Simulation summary

Mn at the Σ13 (431)[-111] symmetric tilt grain boundary in bcc Mo, substituting for Mo, 0.99 solute atoms per nm²; DFT-LDA (remark: the functionals differ on the solute's moment); local magnetic moment on the Mn solute 0.00 μB
Mn substituting for Ti at the (113) twin boundary in C54 TiSi2, 2.79 solute atoms per nm², with a the shortest axis and c the longest; DFT (PBEsol) (remark: the functionals differ on the solute's moment); local magnetic moment on the Mn solute 0.00 μB
manganese substituting for Al at the Σ3 (112)[1-10] symmetric tilt grain boundary in L1₂ Al<sub>3</sub>Sc, 0.61 at/nm² of solute; DFT (PBEsol); local magnetic moment on the Mn solute 3.33 μB